CsCuPuCl6 [C2] by r2SCAN+rVV10 => net magnetic moment 0.44 μB/atom